{"formula": "Cs2NiO3", "sg": "C2/c, #15", "xc": "r²SCAN+U", "total magnetic moment per atom [μ_B/atom]": 0.33}
{"formula": "(C3H3N3)2(I2)", "sg": "C2/m", "xc": "r²SCAN+D4", "total magnetic moment per atom [μ_B/atom]": 0.00}
{"formula": "Li2HfP2", "sg": "P-3m1, #164", "xc": "r²SCAN", "total magnetic moment per atom [μ_B/atom]": 0.00}
{"formula": "ZnMnI4", "sg": "P-42c, #112", "xc": "r²SCAN+U+rVV10", "remark": "the magnetic order is undecided", "total magnetic moment per atom [μ_B/atom]": 0.00}
{"formula": "Rb4S3", "sg": "Pmmm, #47", "xc": "r²SCAN+rVV10", "total magnetic moment per atom [μ_B/atom]": 0.00}
{"formula": "GaAsH2", "sg": "P213", "xc": "r²SCAN", "total magnetic moment per atom [μ_B/atom]": 0.00}
{"formula": "BaIr2Se4", "sg": "P21/m, #11", "xc": "r²SCAN", "total magnetic moment per atom [μ_B/atom]": 0.00}
{"formula": "RbCdBr3", "sg": "I4/mcm", "xc": "r²SCAN", "total magnetic moment per atom [μ_B/atom]": 0.00}
{"formula": "Ba2BeH6", "sg": "Fm-3m, #225", "xc": "r²SCANh", "total magnetic moment per atom [μ_B/atom]": 0.00}
{"formula": "TlVF6", "sg": "R-3, #148", "xc": "r²SCAN", "total magnetic moment per atom [μ_B/atom]": 0.00}
{"formula": "BiCoAsO6", "sg": "C2", "xc": "r²SCAN", "total magnetic moment per atom [μ_B/atom]": 0.00}
{"formula": "RbAg4As2", "sg": "R-3m, #166", "xc": "r²SCAN", "total magnetic moment per atom [μ_B/atom]": 0.00}
{"formula": "RbMn2CuAs2", "sg": "P4/nmm", "xc": "r²SCAN", "total magnetic moment per atom [μ_B/atom]": 0.00}
{"formula": "Ba2CoRhO6", "sg": "Fm-3m, #225", "xc": "r²SCAN+U", "total magnetic moment per atom [μ_B/atom]": 0.60}
{"formula": "LiFeO2", "sg": "P-4m2, #115", "xc": "r²SCAN+U", "total magnetic moment per atom [μ_B/atom]": 0.00}
{"formula": "Ra3Cd2O3S2", "sg": "R3m, #160", "xc": "r²SCAN", "total magnetic moment per atom [μ_B/atom]": 0.00}
{"formula": "VWO4", "sg": "C2/m, #12", "xc": "r²SCAN+rVV10", "total magnetic moment per atom [μ_B/atom]": 0.33}
{"formula": "Mn2CoCuSb2", "sg": "P4/nmm, #129", "xc": "r²SCAN", "remark": "the magnetic order is undecided", "total magnetic moment per atom [μ_B/atom]": 0.13}
{"formula": "Ra3Ba2Zr3O11", "sg": "P4/mmm", "xc": "r²SCAN", "total magnetic moment per atom [μ_B/atom]": 0.00}
{"formula": "RbFeCl4", "sg": "Cmcm, #63", "xc": "r²SCAN+U+rVV10", "total magnetic moment per atom [μ_B/atom]": 0.00}
{"formula": "Sr4Mn2O7", "sg": "Amm2", "xc": "r²SCAN+U", "remark": "the magnetic order is undecided", "total magnetic moment per atom [μ_B/atom]": 0.62}
{"formula": "Ag3F8", "sg": "P21/c, #14", "xc": "r²SCANh", "total magnetic moment per atom [μ_B/atom]": 0.00}
{"formula": "Mn2Co3IrSi2", "sg": "P-4m2, #115", "xc": "r²SCAN", "total magnetic moment per atom [μ_B/atom]": 1.25}
{"formula": "Cs2BiCuI6", "sg": "R3m, #160", "xc": "r²SCAN", "total magnetic moment per atom [μ_B/atom]": 0.00}
{"formula": "TbPd3Au4", "sg": "R-3m, #166", "xc": "r²SCAN", "remark": "4f moments left out", "total magnetic moment per atom [μ_B/atom]": 0.00}
{"formula": "Zr5VSb3", "sg": "P63/mcm", "xc": "r²SCAN", "total magnetic moment per atom [μ_B/atom]": 0.00}
{"formula": "(POCl3)(Cl2)2", "sg": "Cm, #8", "xc": "r²SCAN+D4", "total magnetic moment per atom [μ_B/atom]": 0.00}
{"formula": "RhNbO4", "sg": "I41md, #109", "xc": "r²SCAN", "total magnetic moment per atom [μ_B/atom]": 0.00}
{"formula": "NaWO3", "sg": "Pm-3m", "xc": "r²SCAN", "total magnetic moment per atom [μ_B/atom]": 0.00}
{"formula": "TlBa2NbO6", "sg": "Amm2, #38", "xc": "HSE", "total magnetic moment per atom [μ_B/atom]": 0.00}
{"formula": "CaY2HfO6", "sg": "R3, #146", "xc": "HSE", "total magnetic moment per atom [μ_B/atom]": 0.00}
{"formula": "Li2Sr3Ni5N4", "sg": "Immm, #71", "xc": "r²SCAN", "remark": "the magnetic order is undecided", "total magnetic moment per atom [μ_B/atom]": 0.11}